[PBEsol] HfRhScZn (space group P4mm, #99): a = 3.236 Å, c-axis length = 6.547 Å, density = 9.486 g/cm³, average nearest-neighbor distance ⟨dNN⟩ = 2.793 Å
[r2SCAN] 10H-zinc(II) sulfide: a = 3.810 Å, c-axis length = 31.14 Å, density = 4.134 g/cm³, average nearest-neighbor distance ⟨dNN⟩ = 2.333 Å, shortest S–X distance (X in the first shell) = 2.333 Å, maximum first-shell bond length around sulfur = 2.338 Å [lab value: a = 3.824, c = 31.2 Å (wurtzite 10H); ZnS (phase not stated): density = 4.04 g/cm³]